Computed values

* hydroxylated α-Al2O3(0001) (15.3 bridging OH/nm²), band of the bend of OH bonded to two Al (the 2nd highest in wavenumber of 3 such; one mode per cell) at the reacting site before the step O-H* + Hf(MeCp)2Me(OMe) → O-Hf(MeCp)2(OMe)* + CH4, lateral cell size 1.4 nm²: r2SCAN+rVV10 (remark: not checked against measurements; less sure, as it couples to atoms that were held) IR band intensity per simulation cell (electric field along the surface normal) 0.1 km/mol